Computed values

La4CuPtO8 (Cmmm) by PBEsol → formation enthalpy -2.69 eV atom⁻¹
CdCl2 (R-3m), 2D form, 1 layer thick by LDA → cleavage energy Ecl 0.22 J m-2
Ga4TeSeS2, 2D form by GLLB-SC → electron band mass 0.33 m_e
BiSb3Se2Te4 (Pm), 2D form, 1 layer thick by PET-OMat-S+D3(BJ) (machine-learned potential) → formation enthalpy -0.11 eV atom⁻¹
K2PdBr4 (P4/mmm) by PBEsol (remark: doubtful) → hole effective mass (harmonic mean over directions) 3.336 m_e
Co3PdSi4 (R3) by PBE (remark: doubtful: the average over energy may be far from the value at the Fermi level itself, and can even change the other way) → average DOS within approximately ±0.4 eV of the Fermi level 0.376 states/eV per atom
IrCu5 (C2/m) by PBE (remark: doubtful: it includes the strain energy of another functional's geometry) → formation enthalpy 0.09 eV atom⁻¹
Ti4CN3 (P4/mmm) by PW91 → average DOS within approximately ±0.4 eV of the Fermi level 0.381 states/eV per atom
α-quartz GeO2, (0001) facet, 9.6 Å slab by HSE06@PBE → ionization potential 9.65 eV
Na2ClBr (R-3m) by r2SCAN → calculated smallest valence-to-conduction band gap at the same k-point 5.062 eV
TaNbC2 (R-3m), niobium-site molybdenum (MoNb), site fraction 1/7 by PBE → substitution energy E_sub 1.40 eV
MgHgZn3S5 (Cm), neutral missing zinc atom (VZn) (site 1 of 3), 30-atom supercell, elemental reference states by vdW-DF-C09 (remark: doubtful: it includes the strain energy of another functional's geometry) → E_f 4.03 eV
δ′-Ti2N (I41/amd), (001) facet, 6.6 Å slab by PBEsol → E_surf 2.13 J m-2
ZrBr4 (P2/c) by r2SCAN+D3(BJ) → atomic volume 32.5 Å^3/atom
B20 NiSi (P213), (001) surface, 4.5 Å film by CHGNet 0.3.0 (machine-learned potential) → E_surf 0.71 J m-2
Ga3Al2PAs4 (R3m) by LDA → bulk modulus K 77 GPa
TiNbAl6 (Cmmm), neutral Ti vacancy, 32-atom cell by PBEsol → average DOS within approximately ±0.4 eV of the Fermi level 0.324 states/eV per atom
CdZn2S2Se (I-4m2) by MS2 → calculated bandgap energy 1.66 eV
Pt2SSeTe2 (Pm), sulfur-site arsenic (AsS), with 12.5% arsenic by PBE → average DOS within approximately ±0.4 eV of the Fermi level 0.290 states/eV per atom
Cd2SSe (P3m1), sulfur-site chlorine (ClS), with 25% chlorine by PBEsol → a-axis lattice constant 4.279 Å, unit-cell parameter c 6.929 Å, average of the 4 shortest interatomic distances from the doping site 2.755 Å, change in cell volume per atom 3.727 %
Pb2STe (R-3m), (11-20) facet, 4.4 Å slab by WC → calculated smallest valence-to-conduction band gap at the same k-point 1.577 eV
NbWS4 (Pm), 2D form, 1 layer thick by PBE+D3(BJ) → workfunction 5.90 eV
Lu3AlO6 (Cm) by PBEsol → volumetric mass density 8.126 g/cm3, mean nearest-neighbour (NN) spacing 2.010 Å, a-axis lattice constant 11.70 Å, lattice constant b 3.285 Å, unit-cell parameter c 7.146 Å, lattice angle β of the conventional cell 105.3 deg
6H-ZnS, (10-10) facet, 4.4 Å slab by HSE06@PBE → conduction band minimum below the vacuum level 3.97 eV; vs lab value: ZnS (cubic, F-43m): electron affinity 3.9 eV (298 K)
Ga2Al2GeO8 (C2/m), neutral Ge interstitial, 26-atom cell by r2SCAN → maximum host-atom displacement 1.868 Å
ilmenite MgTiO3, (11-20) facet, 5.1 Å slab by PBE → ionization potential 6.79 eV
SnTiO4 (I41md), (110) surface, 7.1 Å film by rVV10 → calculated smallest valence-to-conduction band gap at the same k-point 2.209 eV
CsCl-type LiPd (Pm-3m), (110) surface, 10.4 Å film by PBEsol → workfunction 3.99 eV
GeSc2SeTe3 (Imm2), (010) surface, 8.6 Å film by LDA → conduction band minimum below the vacuum level 4.42 eV
RhCo (P-6m2), (11-20) facet, 6.6 Å slab by PBE → magnetic moment per atom 1.39 μB/atom
SrAl4 (I4/mmm), (100) facet, 4.4 Å slab by PET-MAD-S 1.6 (machine-learned potential) → E_surf 0.89 J m-2
Hf3ZrMoWN6 (R3), neutral missing molybdenum atom (VMo), 48-atom supercell, elemental reference states by PBEsol (remark: doubtful: the cell's symmetry or starting geometry may have kept it from a lower structure) → E_f 0.87 eV